## Ti2Ta2VB6 [#65]
r²SCAN results
mean Ti Bader volume: 8.9 Å3
mean Ta Bader volume: 13.7 Å3
mean V Bader volume: 8.8 Å3
mean B Bader volume: 9.3 Å3

## HfCoPtZn [F-43m]
r²SCAN results
mean Hf Bader volume: 12.4 Å3
mean Co Bader volume: 13.9 Å3
mean Pt Bader volume: 22.0 Å3
mean Zn Bader volume: 12.2 Å3

## La2Ru3Ga9 [Cmcm]
r²SCAN results
mean La Bader volume: 20.8 Å3
mean Ru Bader volume: 20.1 Å3
mean Ga Bader volume: 16.0 Å3

## FeTiV4O12 [C2]
r2SCAN+U results
mean Fe Bader volume: 10.6 Å3
mean Ti Bader volume: 6.8 Å3
mean V Bader volume: 7.7 Å3
mean O Bader volume: 15.9 Å3

## ZnGa2Se2S2 [C2]
r²SCAN results
mean Zn Bader volume: 14.0 Å3
mean Ga Bader volume: 13.5 Å3
mean Se Bader volume: 30.6 Å3
mean S Bader volume: 27.9 Å3

## Na3Cd2NpSe6 [#12]
r2SCAN+rVV10 results
mean Na Bader volume: 9.4 Å3
mean Cd Bader volume: 17.7 Å3
mean Np Bader volume: 19.4 Å3
mean Se Bader volume: 34.4 Å3

## Sr3La3MgTe8 [#166]
r2SCAN+rVV10 results
mean Sr Bader volume: 20.5 Å3
mean La Bader volume: 24.1 Å3
mean Mg Bader volume: 7.4 Å3
mean Te Bader volume: 50.7 Å3

## Sc4Rh7Ge6 [#229]
r²SCAN results
mean Sc Bader volume: 10.4 Å3
mean Rh Bader volume: 18.1 Å3
mean Ge Bader volume: 16.6 Å3

## Cu2TiSn [Pmmn]
r²SCAN results
mean Cu Bader volume: 15.1 Å3
mean Ti Bader volume: 11.4 Å3
mean Sn Bader volume: 21.2 Å3

## YPd [Cmcm]
r²SCAN results
mean Y Bader volume: 16.2 Å3
mean Pd Bader volume: 28.4 Å3

## Sc2Ag4In [#166]
r²SCAN results
mean Sc Bader volume: 11.9 Å3
mean Ag Bader volume: 21.1 Å3
mean In Bader volume: 26.5 Å3

## Sr2Mn2P2N [#12]
r²SCAN results
mean Sr Bader volume: 18.2 Å3
mean Mn Bader volume: 12.3 Å3
mean P Bader volume: 28.3 Å3
mean N Bader volume: 15.6 Å3

## YFe2Ge2 [#139]
r²SCAN results
mean Y Bader volume: 15.2 Å3
mean Fe Bader volume: 13.8 Å3
mean Ge Bader volume: 20.4 Å3

## Fr2LiAcCl6 [#225]
r2SCAN+rVV10 results
mean Fr Bader volume: 43.1 Å3
mean Li Bader volume: 3.7 Å3
mean Ac Bader volume: 23.5 Å3
mean Cl Bader volume: 33.9 Å3

## CaLaZnSi3 [#69]
r²SCAN results
mean Ca Bader volume: 14.5 Å3
mean La Bader volume: 22.9 Å3
mean Zn Bader volume: 20.0 Å3
mean Si Bader volume: 23.5 Å3

## LiCuRuF6 [#7]
r²SCAN results
mean Li Bader volume: 3.0 Å3
mean Cu Bader volume: 9.4 Å3
mean Ru Bader volume: 11.9 Å3
mean F Bader volume: 12.8 Å3

## La6Rh2PtN [#146]
r²SCAN results
mean La Bader volume: 27.3 Å3
mean Rh Bader volume: 33.0 Å3
mean Pt Bader volume: 34.5 Å3
mean N Bader volume: 17.1 Å3

## Sr2ZnCoO2S2 [P3m1]
r²SCAN results
mean Sr Bader volume: 17.6 Å3
mean Zn Bader volume: 13.1 Å3
mean Co Bader volume: 13.0 Å3
mean O Bader volume: 17.1 Å3
mean S Bader volume: 27.6 Å3

## Nb12Ga3Sn [#47]
r²SCAN results
mean Nb Bader volume: 17.2 Å3
mean Ga Bader volume: 17.7 Å3
mean Sn Bader volume: 22.1 Å3

## TaNb4Pt [P21/m]
r²SCAN results
mean Ta Bader volume: 17.5 Å3
mean Nb Bader volume: 16.3 Å3
mean Pt Bader volume: 21.5 Å3

## Ba3Bi2 [#164]
r2SCAN+rVV10 results
mean Ba Bader volume: 33.5 Å3
mean Bi Bader volume: 64.6 Å3

## Er3Pt2Ga9 [#71]
r²SCAN results
mean Er Bader volume: 16.2 Å3
mean Pt Bader volume: 23.1 Å3
mean Ga Bader volume: 17.4 Å3

## RbBa2OsO6 [#14]
r²SCAN results
mean Rb Bader volume: 22.8 Å3
mean Ba Bader volume: 24.7 Å3
mean Os Bader volume: 9.4 Å3
mean O Bader volume: 15.0 Å3

## Ni2Ga2Si [#164]
r²SCAN results
mean Ni Bader volume: 12.3 Å3
mean Ga Bader volume: 13.6 Å3
mean Si Bader volume: 13.4 Å3